Computed values

formula	space group	system	functional	remark	result
Na<sub>4</sub>OsN<sub>2</sub>S	P4/mmm, No. 123	-	LDA	-	density of states within about 0.2 eV of the Fermi level 0.169 states/eV per atom
TiNbSi<sub>2</sub>	Immm, No. 71	+0.5% biaxial strain in the (001) plane	optB86b-vdW	-	density of states within about 0.2 eV of the Fermi level 0.475 states/eV per atom; mean Fermi velocity 5.459 10⁵ m/s
B2 HfCo	-	-	PBE	not the ground state; doubtful	density of states within about 0.2 eV of the Fermi level 0.522 states/eV per atom; spin polarisation near the Fermi level 51.98 %; largest spin moment on one atom 1.176 μB
half-Heusler LuPtBi	F-43m, No. 216	-	PBEsol	-	density of states within about 0.2 eV of the Fermi level 0.071 states/eV per atom; shear modulus (Hill average) 44.43 GPa; Young's modulus (Hill average) 116.6 GPa; elastic constant C11 161.2 GPa; elastic constant C12 74.81 GPa; elastic constant C44 45.28 GPa
CdZn<sub>5</sub>P<sub>4</sub>	P-42m, No. 111	-	LDA	doubtful	density of states within about 0.2 eV of the Fermi level 0.134 states/eV per atom
CrWN2	P-3m1	+2% uniaxial strain along [0001]	revTPSS	doubtful	density of states within about 0.2 eV of the Fermi level 0.650 states/eV per atom; mean Fermi velocity 4.610 10⁵ m/s
NbSSe	-	two-dimensional (2D) nanosheet, +1% biaxial strain in its plane	GFN1-xTB (tight binding)	-	density of states within about 0.2 eV of the Fermi level 1.554 states/eV per atom; energy relative to the unstrained cell 1.504 meV/atom; mean in-plane stress, positive in tension 0.693 N/m
Pd5Ge2Si3	C2/m	at 6 GPa	LDA	doubtful: the average over energy may be far from the value at the Fermi level itself, and can even change the other way	density of states within about 0.2 eV of the Fermi level 0.321 states/eV per atom
Ag<sub>2</sub>CuSn	P2<sub>1</sub>/m, No. 11	+3% biaxial strain in the (001) plane	PBEsol	-	density of states within about 0.2 eV of the Fermi level 0.260 states/eV per atom; mean in-plane stress, positive in tension 2.666 GPa
Ag<sub>3</sub>Cu<sub>3</sub>In<sub>2</sub>	Pmm2, No. 25	-	RPBE	-	density of states within about 0.2 eV of the Fermi level 0.314 states/eV per atom
B2 LaMg	Pm-3m	-1% biaxial strain in the (110) plane	PBEsol	-	density of states within about 0.2 eV of the Fermi level 1.023 states/eV per atom; mean Fermi velocity 3.559 10⁵ m/s; energy relative to the unstrained cell 1.445 meV/atom; mean in-plane stress, positive in tension -0.849 GPa
TaAsI	P3m1, No. 156	-	PBE+D3(BJ)	-	density of states within about 0.2 eV of the Fermi level 0.686 states/eV per atom; mean Fermi velocity 4.087 10⁵ m/s